Computed values

Ta2W5 (R-3m) was studied in HSE06 hybrid DFT, where its ΔH<sub>f</sub> equals -0.11 eV per atom.

RhAg3Cu4 (P2/m) was studied in SevenNet-0 (machine-learned potential), where its ΔH<sub>f</sub> equals 0.17 eV per atom.

Within DFT (PBEsol), tetragonal Ta<sub>4</sub>VCr<sub>5</sub> (P4/mmm) is found to have a ΔH<sub>f</sub> of -0.01 eV per atom.

rhombohedral ordered Mg<sub>0.25</sub>Cd<sub>0.5</sub>Zn<sub>0.25</sub>Te (R3m) (R3m order with 10% unlike pairs) was studied in r2SCAN meta-GGA, where its ΔH<sub>f</sub> equals -0.67 eV per atom.

Within BLYP, hexagonal Au<sub>6</sub>In<sub>2</sub>SnSb (P-6m2) (remark: doubtful: it includes the strain energy of another functional's geometry) is found to have a ΔH<sub>f</sub> of 0.11 eV per atom.

Within DFT (PBEsol), hexagonal MgTa<sub>4</sub>InC<sub>2</sub> (P-6m2) is found to have a ΔH<sub>f</sub> of -0.40 eV per atom.

tetragonal ScMnGe (P4/nmm) was studied in SevenNet-l3i5 (machine-learned potential), where its ΔH<sub>f</sub> equals -0.60 eV per atom.

Within DFT (PBEsol), rhombohedral Ag<sub>3</sub>TeSe<sub>3</sub>Br (R3m) is found to have a ΔH<sub>f</sub> of -0.11 eV per atom.

Within HSE06 hybrid DFT, tetragonal ordered In<sub>0.75</sub>Al<sub>0.25</sub>As<sub>0.5</sub>Sb<sub>0.5</sub> (P-4m2) is found to have a ΔH<sub>f</sub> of -0.31 eV per atom.

Ca2LaYGa4Si4 (C2/m) was studied in WC (remark: doubtful: it includes the strain energy of another functional's geometry), where its ΔH<sub>f</sub> equals -0.59 eV per atom.

Within r2SCAN meta-GGA, rhombohedral Co<sub>2</sub>AgSi<sub>4</sub> (R-3m) is found to have a ΔH<sub>f</sub> of -0.22 eV per atom.

tetragonal HfRh<sub>4</sub>Ag<sub>2</sub>Si (P4/mmm) was studied in r²SCAN+SOC (remark: doubtful: it includes the strain energy of another functional's geometry), where its ΔH<sub>f</sub> equals -0.41 eV per atom.